First-principles data

amorphous In-Ga-Zn-O (In:Ga:Zn = 2:1:1), In atom (bonded to 5 O; 3.93 Å from the defect) at an O vacancy (charge 0; the missing O was bonded to 1 In, 1 Ga and 1 Zn; nearest metals Ga at 1.5 Å, In at 1.9 Å, Zn at 2.5 Å, Ga at 3.4 Å and Zn at 3.5 Å) | r2SCAN (remark: not checked against measurements; a learned potential made the glass; with the core hole its sign may differ) | initial-state In 1s binding energy relative to the average for indium in the defect-free film -0.05 eV | initial-state chemical shift of the In 1s XPS binding energy from the same atom's defect-free value -0.05 eV
amorphous In-Ga-Zn-O (In:Ga:Zn = 4:1:1), In atom (bonded to 6 O; 3.97 Å from the defect) at interstitial H (charge -1; as a hydroxyl; nearest metals Ga at 2.5 Å, Zn at 2.7 Å, In at 2.7 Å, Zn at 3.1 Å and In at 3.2 Å) | r2SCAN (remark: not checked against measurements; a learned potential made the glass; it may ionize in a larger cell; metals trap two of the electrons, and in HSE06 such forms are almost never as stable as charge +1; without the cell's charged background, about 0.2 eV higher per unit of positive charge; with the core hole its sign may differ) | initial-state In 1s binding energy relative to the average for indium in the defect-free film -0.04 eV | initial-state chemical shift of the In 1s XPS binding energy from the same atom's defect-free value 0.10 eV
amorphous In-Ga-Zn-O (In:Ga:Zn = 3:1:2), In atom (bonded to 5 O; 3.58 Å from the defect) at an O vacancy holding one H (charge -1; as H on metal; the missing O was bonded to 2 In, 1 Ga and 1 Zn; nearest metals Zn at 1.9 Å, Ga at 2.0 Å, In at 2.1 Å, In at 2.4 Å and Ga at 3.4 Å) | r2SCAN (remark: not checked against measurements; a learned potential made the glass; it may ionize in a larger cell; metals trap two of the electrons, and in HSE06 such forms are almost never as stable as charge +1; without the cell's charged background, about 0.2 eV higher per unit of positive charge; with the core hole its sign may differ) | initial-state In 1s binding energy relative to the average for indium in the defect-free film 0.06 eV | initial-state chemical shift of the In 1s XPS binding energy from the same atom's defect-free value 0.11 eV
amorphous In-Ga-Zn-O (In:Ga:Zn = 2:1:2), In atom (bonded to 5 O; to 6 O without the defect; 2.58 Å from the defect) at an O vacancy holding one H (charge +1; as H on metal; the missing O was bonded to 3 In; nearest metals In at 2.1 Å, In at 2.1 Å, In at 2.6 Å, In at 3.3 Å and Zn at 3.5 Å) | r2SCAN (remark: not checked against measurements; a learned potential made the glass; without the cell's charged background, about 0.2 eV higher per unit of positive charge; with the core hole its sign may differ) | initial-state In 1s binding energy relative to the average for indium in the defect-free film 0.49 eV | initial-state chemical shift of the In 1s XPS binding energy from the same atom's defect-free value 0.24 eV
non-crystalline InGaZnO4 formed by cooling at 270 kelvin per picosecond, In atom (bonded to 6 O; 2.46 Å from the defect) at interstitial H (charge +1; as a hydroxyl; nearest metals Ga at 2.3 Å, In at 2.5 Å, Ga at 2.5 Å, Zn at 2.6 Å and Ga at 2.7 Å) | r2SCAN (remark: not checked against measurements; a learned potential made the glass; without the cell's charged background, about 0.2 eV higher per unit of positive charge; with the core hole its sign may differ) | initial-state In 1s binding energy relative to the average for indium in the defect-free film 0.00 eV | initial-state chemical shift of the In 1s XPS binding energy from the same atom's defect-free value 0.32 eV
amorphous In-Ga oxide (In:Ga = 2:1), In atom (with a share of the trapped electrons; neighbours O at 2.19, 2.30, 2.31, 2.38 and 2.53 Å; nearest metal In at 3.03 Å; 1.86 Å from the defect) at an O vacancy (charge 0; the missing O was bonded to 4 In; nearest metals In at 1.9 Å, In at 2.1 Å, In at 2.2 Å, In at 2.6 Å and In at 3.6 Å) | r2SCAN (remark: not checked against measurements; a learned potential made the glass; it may ionize in a larger cell; with the core hole its sign may differ) | initial-state In 1s binding energy relative to the average for indium in the defect-free film 0.50 eV | initial-state chemical shift of the In 1s XPS binding energy from the same atom's defect-free value 0.44 eV
amorphous In-Ga-Zn-O (In:Ga:Zn = 1:3:2), In atom (bonded to 5 O; 2.56 Å from the defect) at an O vacancy holding one H (charge +1; as H on metal; the missing O was bonded to 2 In, 1 Ga and 1 Zn; nearest metals Ga at 1.7 Å, In at 2.1 Å, In at 2.6 Å, Zn at 2.6 Å and Ga at 3.7 Å) | r2SCAN (remark: not checked against measurements; a learned potential made the glass; without the cell's charged background, about 0.2 eV higher per unit of positive charge; with the core hole its sign may differ) | initial-state In 1s binding energy relative to the average for indium in the defect-free film 0.71 eV | initial-state chemical shift of the In 1s XPS binding energy from the same atom's defect-free value 0.52 eV
amorphous In-Ga-Zn-O (In:Ga:Zn = 2:3:1), In atom (bonded to 6 O; 3.57 Å from the defect) at an O vacancy holding two H (charge 0; as two H on metals; the missing O was bonded to 1 In and 2 Ga; nearest metals Ga at 1.8 Å, In at 2.1 Å, Ga at 2.5 Å, Zn at 3.3 Å and Ga at 3.4 Å) | r2SCAN (remark: not checked against measurements; a learned potential made the glass; with the core hole its sign may differ) | initial-state In 1s binding energy relative to the average for indium in the defect-free film -0.06 eV | initial-state chemical shift of the In 1s XPS binding energy from the same atom's defect-free value 0.00 eV